Calculations on an yttrium-on-thorium substitution (YTh) (4-fold site) in thorium(IV) nitride (Th3N4) (R-3m, no. 166) (1-in-21 replacement) with HSE06 (remark: doubtful: it includes the strain energy of another functional's geometry) yield a substitution energy of 1.9 eV. With HISS, we obtain for U3Pt3Sn4 (I-43d, no. 220) (remark: not the ground state) a density of states within about 0.4 eV of the Fermi level of 0.642 states/eV per atom, a spin polarisation near the Fermi level of -8.25 % and a largest spin moment on one atom of 2.009 μB. With r2SCAN+SOC, we obtain for BaPtGe3 (I4mm, no. 107) a density of states within about 0.4 eV of the Fermi level of 0.324 states/eV per atom. With PBEsol, we obtain for K2Li4LuScSb4 (C2/m, no. 12) a bulk modulus of 29 GPa.